Simulation summary

With r2SCAN meta-GGA, we obtain for Pd2Te (P4/nmm) a share of sunlight that a flat surface absorbs of 39 %, a plasmonic quality −ε1/ε2 at 633 nm of 0.45, a reflectance at 633 nm of 56 % and a transmittance of daylight through a film 10 nm thick of 39 %. Calculations on ScRh4Ir (C2/m) with r2SCAN meta-GGA yield a share of sunlight that a flat surface absorbs of 26 %, a plasmonic quality −ε1/ε2 at 633 nm of 0.58, a reflectance at 633 nm of 73 %, a transmittance of daylight through a film 10 nm thick of 13 %, a contrast of the reflectance between polarisations at 633 nm of 7 points and a mean ε2 of the transitions between bands from 800 to 2500 nm of 95.3. Calculations on CrB-type CaSi (Cmcm) with r2SCAN meta-GGA yield a share of sunlight that a flat surface absorbs of 63 %, a plasmonic quality −ε1/ε2 at 532 nm of 0.00, a reflectance at 532 nm of 42 %, a transmittance of daylight through a film 10 nm thick of 33 % and a contrast of the reflectance between polarisations at 532 nm of 20 points. With r²SCAN+rVV10, we obtain for Zr2CCl2 (P-3m1) a share of sunlight that a flat surface absorbs of 51 %, a plasmonic quality −ε1/ε2 at 633 nm of 0.00 and a reflectance at 633 nm of 54 %. With r2SCAN meta-GGA, we obtain for the Li-Hg compound Li8Hg (P-31m) a share of sunlight that a flat surface absorbs of 14 %, a plasmonic quality −ε1/ε2 at 555 nm of 5.36, a reflectance at 555 nm of 90 %, a transmittance of daylight through a film 10 nm thick of 65 %, a contrast of the reflectance between polarisations at 555 nm of 3 points and a ratio of the second-greatest to the greatest of the three principal plasma energies of 1. Calculations on barium tin germanide (BaSnGe4) (P6/mmm) with r2SCAN meta-GGA yield a share of sunlight that a flat surface absorbs of 28 %, a plasmonic quality −ε1/ε2 at 800 nm of 1.49, a reflectance at 800 nm of 72 % and a transmittance of daylight through a film 10 nm thick of 25 %. With r2SCAN meta-GGA, we obtain for Ca4In3Si (Im-3m) a share of sunlight that a flat surface absorbs of 32 %, a plasmonic quality −ε1/ε2 at 532 nm of 0.63, a reflectance at 532 nm of 57 %, a transmittance of daylight through a film 10 nm thick of 39 % and a contrast of the reflectance between polarisations at 532 nm of 0 points. Calculations on Zr2PbC MAX phase with r²SCAN+rVV10 yield a share of sunlight that a flat surface absorbs of 45 %, a plasmonic quality −ε1/ε2 at 633 nm of 0.00 and a reflectance at 633 nm of 49 %. Calculations on the Sr-Pd compound SrPd (Pm-3m) with r2SCAN meta-GGA yield a share of sunlight that a flat surface absorbs of 42 %, a plasmonic quality −ε1/ε2 at 633 nm of 0.49, a reflectance at 633 nm of 61 %, a transmittance of daylight through a film 10 nm thick of 35 %, a contrast of the reflectance between polarisations at 633 nm of 0 points and a ratio of the second-greatest to the greatest of the three principal plasma energies of 1. With r²SCAN+rVV10, we obtain for calcium nickel osmium silicide (CaNiOsSi2) (I-4m2) a share of sunlight that a flat surface absorbs of 47 %, a plasmonic quality −ε1/ε2 at 633 nm of 0.12 and a reflectance at 633 nm of 53 %. Calculations on ScPtSn (Pnma) with r2SCAN meta-GGA yield a share of sunlight that a flat surface absorbs of 49 %, a plasmonic quality −ε1/ε2 at 633 nm of 0.00 and a reflectance at 633 nm of 42 %. Calculations on Ba3Nb10O20 (P2/m) with r2SCAN meta-GGA yield a share of sunlight that a flat surface absorbs of 68 %, a transmittance of daylight through a film 200 nm thick of 0.0 %, a ratio of the second-greatest to the greatest of the three principal plasma energies of 0.53, a reflectance at 555 nm of 30 %, a plasmonic quality −ε1/ε2 at 555 nm of 0.00 and a contrast of the reflectance between polarisations at 555 nm of 5 points. Calculations on MgCuAl (Imma) with r2SCAN meta-GGA yield a share of sunlight that a flat surface absorbs of 28 %, a plasmonic quality −ε1/ε2 at 250 nm of 1.14, a reflectance at 250 nm of 62 %, a transmittance of daylight through a film 10 nm thick of 13 %, a contrast of the reflectance between polarisations at 250 nm of 3 points and a ratio of the second-greatest to the greatest of the three principal plasma energies of 0.99. With r²SCAN+rVV10, we obtain for ThSiS (I4/mmm) a share of sunlight that a flat surface absorbs of 53 %, a plasmonic quality −ε1/ε2 at 1064 nm of 0.00, a reflectance at 1064 nm of 57 %, a transmittance of daylight through a film 10 nm thick of 39 % and a contrast of the reflectance between polarisations at 1064 nm of 27 points. With r2SCAN meta-GGA, we obtain for titanium tungsten phosphide (TiW3P4) (Pm) a share of sunlight that a flat surface absorbs of 46 %, a plasmonic quality −ε1/ε2 at 633 nm of 0.00 and a reflectance at 633 nm of 54 %. Calculations on calcium zinc germanide (Ca2ZnGe3) (P6_3/mmc) with r2SCAN meta-GGA yield a share of sunlight that a flat surface absorbs of 52 %, a plasmonic quality −ε1/ε2 at 300 nm of 0.49, a reflectance at 300 nm of 53 %, a transmittance of daylight through a film 10 nm thick of 18 % and a contrast of the reflectance between polarisations at 300 nm of 18 points.